Simulation summary

[scalar-relativistic Hartree-Fock] pair of neutral Na and Y atoms in vacuum, zero of energy at infinitely separated atoms, lowest electronic state obtained (remark: not checked against measurements): interaction energy at a separation of 3 Å = 0.344 eV
[RPBE//rev-vdW-DF2] reaction Co(acac)2* → Co(CH3C(O)CHC(CH2)O)(acac)* + H* on Co/Si-terminated CoSi(100), acac: acetylacetonate (remark: this method puts whole depositions too far uphill): reaction energy with each species adsorbed separately = 0.52 eV
[r2SCAN+rVV10] a free-standing (110) film of 10 cation layers cut from rock salt (Fm-3m) ZnO, bare (remark: not checked against measurements; the k-mesh can miss a band edge): bulk-referenced electron affinity (average of the two surfaces) = 4.05 eV
[HSE] sinoite (Si2N2O), V_Si center, net magnetization 0 μB (q = -2), 1 μB (q = -3), metastable geometry for q = -3 (remark: a lower electronic state was found; the carrier changes its orbital on the way; one vibration describes it poorly; from an extrapolated curve; such barriers missed their lab check, and real ones can be far lower): classical barrier for electron capture at charge state -2 (configuration-coordinate diagram) = 0.12 eV
[PBE0-D3(BJ)//ωB97X-D3(BJ)] ligand-exchange pathway from RhCl(CO)2 + SiH(CH3)3 to RhH(CO)2 + SiCl(CH3)3 in the gas phase (remark: not checked against measurements): ΔHTS (298 K, singlet, step 2 of 2, vs. separated reactants) = -54.7 kJ mol⁻¹
[ωB97M-V//PBE0-D3(BJ)] gas-phase reaction MgCp(NiPr2) → MgCp + NiPr2 (remark: not checked against measurements): ΔH_diss(298 K) of the bond = 306.9 kJ mol⁻¹, ΔrG (298 K, 1 bar) = 258 kJ mol⁻¹, ΔrG (500 K, 1 bar) = 222 kJ mol⁻¹, ΔrG (700 K, 1 bar) = 186 kJ mol⁻¹
[r²SCAN] alpha-Ga2O3, Mo_i center (remark: the guest may have taken a host atom's site): molybdenum Bader net charge at a total defect charge of +6 = 2.91 e, molybdenum Bader net charge at a total defect charge of +5 = 2.64 e, molybdenum Bader net charge at a total defect charge of +4 = 2.33 e, molybdenum Bader net charge at a total defect charge of +3 = 1.93 e
[r2SCAN ΔSCF on r2SCAN+rVV10 geometries] bare C54-TiSi2(001), N atom (bonded to 3 H, and to Ti of the surface) of intact adsorbed NH3, coverage 0.64 per nm² (remark: not checked against measurements; the thin slab distorts; the surface is metastable, as it has a lower form): nitrogen 1s core-electron binding energy shift (ΔCEBE) from N bonded to 3 H in gaseous NH3, after addition of the work function of the surface without adsorbate = -0.97 eV, N 1s BE shift due to initial-state effects, relative to N with bonds to 3 H in NH3 vapor, with the adsorbate-free surface's WF added = 2.19 eV, core-hole screening part of ΔEB(N 1s) relative to N coordinated by 3 H in NH3(g), with the adsorbate-free work function Φ added = -3.16 eV
[r2SCAN on r2SCAN+rVV10 geometries] bixbyite Y2O3 exposing an adsorbate-free (111) plane, C atom (in C2H3O2; bonded to 2 O and C) of reacted acetic acid (split into C2H3O2 (on Y) and H (on O)), surface coverage 0.52 nm⁻² (remark: other products may be lower; less sure, as electrons probably drifted into a level that the hole pulls down): net Bader charge of the core-ionized carbon atom, core-hole charge included = 0.45 e, Bader electrons gained by the adsorbate upon core-hole creation (overestimates the charge transfer) = 0.36
[GGA-PBEsol] adsorbed Sn 2-mer on O-modified Ru(0001) (2×2 adlayer, θ = 1/4, hcp threefold sites), lowest total energy among the structures sampled, no cluster-surface reaction (remark: the same calculation in r2SCAN+rVV10 missed its lab check): binding energy per atom relative to isolated adatoms (positive = bound) = -0.01 eV, E_(N−1) + E1 − EN (adsorbed clusters and isolated adatom) = -0.03 eV
[RPBE//rev-vdW-DF2] WOBr2/W(110) (remark: the same calculation in rev-vdW-DF2 missed its lab check on binding energies; some starts fell apart, so it may be short-lived): ΔG of adsorption at 200 °C and a pressure of 10 Pa, harmonic adsorbate model = -2.05 eV, ΔG of adsorption at 300 °C and a pressure of 10 Pa, harmonic adsorbate model = -1.75 eV, ΔG of adsorption at 400 °C and a pressure of 10 Pa, harmonic adsorbate model = -1.45 eV
[ωB97M-V//ωB97X-D3(BJ)] dissociation of ZnCl(NSi2H6)⁻ into Zn(NSi2H6) and Cl⁻ in the gas phase (remark: not checked against measurements): energy of dissociation at 0 K = 1.99 eV
[B2GP-PLYP-D3(BJ)//ωB97X-D3(BJ)] dissociative ionization of gaseous GeF2(NH2)2 by electron impact to give GeF2(NH2) + NH2⁺ + 2 e⁻ (remark: not checked against measurements): Eth (thermochemical, 0 K) = 14.90 eV
[r2SCAN+rVV10] unsupported 6-cation-layer Hf0.5Zr0.5O2 (-111) slab cleaved from the monoclinic P21/c phase, Hf and Zr in alternate planes, bare, doped with 2 N for O and 1 O vacancy per 44 Å² cell, dopants in the second cation layer (remark: not checked against measurements; includes a move of the O vacancy to the surface): mean number of cations bound to N = 4, mean N–ligand bond length = 2.170 Å, mean net atomic charge of N from Bader analysis = -1.71 e, minimum distance between nitrogen atoms = 3.34 Å, separation of the closest N–V_O pair = 2.95 Å, average bond vector change in regions remote from the dopants = 0.05 Å
[dielectric-dependent range-separated hybrid r2SCAN] B on Se's site in free-standing monolayer InSe (remark: such values missed their lab check): transition level ε(+/0) measured from the VBM = 1.12 eV, transition level ε(+/0) measured down from the CBM = 2.06 eV, vacuum-referenced (+1/0) charge transition level = -5.83 eV, transition level ε(0/−) measured from the VBM = 1.76 eV, transition level ε(0/−) measured down from the CBM = 1.42 eV, vacuum-referenced (0/-1) charge transition level = -5.18 eV
[ωB97M-V//r2SCAN+rVV10] amorphous SiO2 with 4.1 OH per 100 Å² of surface, reaction O-[C5H15N2Si]* + Hf(NMe2)4 → O-Hf(NMe2)3* + [C5H15N2Si]NMe2 (Hf(NMe2)4 = tetrakis(dimethylamido)hafnium) at a full inhibitor layer of tris(dimethylamino)(methyl)silane (bound by SiMe(NMe2)3 + H* → SiC5H15N2* + C2H7N; 1.4 per nm²), 1.45 nm² periodic slab model (remark: not checked against measurements; one patch of a glass that a learned potential made; the separated products may be too high; the slab has a lower form): overall reaction energy, separated reactants to separated products = -0.20 eV
[ωB97M-V//ωB97X-D3(BJ)] gas-phase dissociation GaMe2(NMe2)⁻ → GaMe(NMe2) + CH3⁻ (remark: not checked against measurements; the ion is at best metastable): energy of dissociation at 0 K = 3.01 eV
[G0W0@r2SCAN + r2SCAN relaxation energies] beta-Si3N4, vanadium-on-Si substitution (remark: less sure for a partly filled d or f shell; the host's gap may be too narrow; not converged with the cell's size; not checked against measurements): transition level ε(+/0) measured from the VBM = 1.76 eV
[ωB97M-V/C-PCM//B3LYP-D4] Si-N cleavage reaction in silicon nitride wet etching by aqueous OH⁻ (model cluster Si(NH2)2F-N(SiH3)2), 3 extra explicit H2O, [etchant] = 1 M, associative pathway (remark: this method missed its lab check; the change with temperature is unreliable; probably overstates the barrier, as another protonated group would leave first; ωB97M-V's Si-N barriers are far below those from measured etch rates): per-bond log10 TST rate (rate in s⁻¹) for 1 M etchant at T = 80 °C = 3.9
[HISS] baddeleyite-type HfO2, Pd_Hf center, M_tot = 1 μ_B at q = -3, M_tot = 0 μ_B at q = -4 (remark: it has rearranged away from the named sites; a lower electronic state was found; such values missed their lab check): Franck-Condon photoionization energy for electron release from charge -4 = 2.91 eV
[ωB97M-V//PBE0-D3(BJ)] gas-phase reaction CH3CH(CH3)NHCCH → CH3CHNHCCH + CH3 (remark: not checked against measurements): molar enthalpy of reaction at 298 K = 350.9 kJ mol⁻¹
[LAK on r2SCAN geometries] amorphous oxide of In and Ga in the atomic ratio 1:5, Ga atom (bonded to 4 O; 3.71 Å from the defect) at an O vacancy holding one H (charge +1; as H on metal; the missing O was bonded to 1 In and 2 Ga; nearest metals Ga at 1.8 Å, In at 2.2 Å, Ga at 2.3 Å, Ga at 3.4 Å and Ga at 3.7 Å) (remark: such values missed their lab check; a learned potential made the glass): ⁷¹Ga quadrupole coupling C_Q (eQV_zz/h) = 23.1 MHz
[TASK] O-deficient site (V_O) with added N close to the a-Al2O3/a-InGaZnO4 interface, in the amorphous Al2O3, 0.4 Å away from interface 2 (remark: one site in one model; includes a wider rearrangement of the stack; an unsure charge correction; the same calculation in HSE06 missed its lab check): (+4/+2) charge transition level above the VBM of amorphous InGaZnO4 = 0.82 eV
[a collision-limit estimate on r2SCAN-D4//PBE0-D3(BJ) with Lindemann falloff] gas-phase reaction CHCCHCCF2 → CHCCCCF2 + H (remark: not checked against measurements): lg(k_upper / s⁻¹) at 300 °C, 100 Pa of N2 = -10.9
[r²SCAN] amorphous In-Ga-Zn oxide (In:Ga:Zn = 1:1:4), In atom (neighbours O at 2.10, 2.14, 2.15, 2.16 and 2.36 Å; nearest metal In at 3.23 Å; 3.93 Å from the defect) at an O vacancy holding one H (charge 0; as H on metal; the missing O was bonded to 2 In and 2 Zn; nearest metals In at 1.9 Å, In at 2.2 Å, Zn at 2.3 Å, Zn at 2.5 Å and In at 3.5 Å) (remark: a learned potential made the glass; it may ionize in a larger cell; this form is never the stable one in HSE06): s-orbital spin population in the atom's PAW sphere = 0.002 electrons, spin-up minus spin-down p occupancy of the atom's PAW sphere = 0.000 electrons, d-orbital spin population in the atom's PAW sphere = 0.000 electrons
[PBE0-D3(BJ)//ωB97X-D3(BJ)] dissociative electron attachment to gas-phase HfCl3(NC4H8) yielding Cl⁻ and HfCl2(NC4H8), ligand: pyrrolidino (remark: not checked against measurements): Eth (thermochemical, 0 K) = 1.74 eV
[ωB97M-V//PBE0-D3(BJ)] gas-phase reaction [GaMe2(OAc)]2 → 2 GaMe2(OAc) (remark: not checked against measurements): heat of dissociation at 298 K = 80.9 kJ mol⁻¹, ΔrG (298 K, 1 bar) = 23 kJ mol⁻¹, ΔrG (500 K, 1 bar) = -18 kJ mol⁻¹, ΔrG (700 K, 1 bar) = -58 kJ mol⁻¹
[B2GP-PLYP-D3(BJ)//ωB97X-D3(BJ)] the gas-phase dissociative electron attachment e⁻ + Ta(NtBu)F → Ta(NtBu) + F⁻ (remark: not checked against measurements): Eth (thermochemical, 0 K) = 2.71 eV
[RPBE//rev-vdW-DF2] CH3CH2I* → CH2CH2I* + H* on Ir(111) (remark: further bonds break past the saddle): energy barrier for the surface reaction from the adsorbed initial state = 0.29 eV, transition-state energy relative to the gas-phase reactant = 0.14 eV
[PBEsol ΔSCF on r2SCAN+rVV10 geometries] gaseous digermane (Ge2H6), Ge atom (bonded to 3 H and Ge; one of 2 alike), isolated molecule (remark: a 3p hole stands in for the 3d one): Ge 3d5/2 CEBE (vs. vacuum, calibrated to one measured line) = 36.38 eV, Ge 3d5/2 core-level shift with respect to Ge bound to 4 H atoms in gaseous GeH4 = -0.47 eV
[LAK on r2SCAN geometries] amorphous In-Ga-Zn oxide (In:Ga:Zn = 1:3:2), Zn atom (bonded to 4 O; 3.98 Å from the defect) at an O vacancy holding one H (charge -1; as H on metal; the missing O was bonded to 1 In, 1 Ga and 1 Zn; nearest metals Zn at 1.5 Å, Ga at 1.6 Å, In at 2.4 Å, Ga at 3.1 Å and Zn at 3.3 Å) (remark: such values missed their lab check; a learned potential made the glass; the structure isn't a minimum in HSE06; metals trap two of the electrons, and in HSE06 such forms are almost never as stable as charge +1): zinc-67 quadrupolar coupling C_Q = 13.2 MHz
[HSE] cubic GaAs, C_i center, charge +1, spin 1/2, about C2v symmetry, nucleus: Ga with 4 As at 2.43 to 2.46 Å, 3.47 Å from the atom with the most spin, mean of 4 alike: local spin population from Voronoi analysis = 0.029 electrons, s-orbital spin population in the atom's PAW sphere = 0.008 electrons, site-projected net spin of p character (PAW sphere) = 0.020 electrons, d-orbital spin population in the atom's PAW sphere = 0.002 electrons